DFT results

Compound, Case, Method, Remark, Δ‡G at 25 °C (greatest increase from the reactants or any preceding local minimum) [kJ mol⁻¹]
"reaction in water in which HF, acting with acetic acid, cleaves the Si–O bond of a Si(OH)₃-OSiH₃ cluster used to model SiO₂", "reactants plus 3 explicit H2O, preformed etchant complex conc. 1 M, associative mechanism, alt. to lowest path found", r²SCAN-D4/SMD//B3LYP-D4, this method missed its lab check, 39.1
aqueous-phase Si–Si bond scission in the SiH(SiH₃)(OH)-SiH₃ cluster model of Si through acid hydrolysis by H₃O⁺, "plus 3 explicit H2O, etchant conc. 1 M, proceeding directly with no adduct on a path other than the lowest found", ωB97M-V/C-PCM//B3LYP-D4, "this method missed its lab check; probably too high, as the hydronium must stay beside the bond", 178.0